Computed values

tetragonal Sr2Rh3IrGe4 [P-4m2]; DFT-HSE06; theoretical energy band gap: 0.00 eV
monoclinic Sr3Ir2As4 [C2/m]; DFT-r2SCAN; abs. cross section per particle volume (small sphere in water, 400–700 nm): 20 μm²/μm³; abs. cross section per particle volume (small sphere in water, 700–1350 nm): 6.8 μm²/μm³
tetragonal La2MnCu3Ge4 [P-4m2]; DFT-r2SCAN; ΔHf: -0.58 eV atom⁻¹
K3SiS3 [C2/m]; r2SCAN+rVV10; C11: 54.1 GPa; C12: 13.2 GPa; C13: 18.3 GPa; C22: 42.6 GPa; C23: 17.2 GPa; C33: 47.8 GPa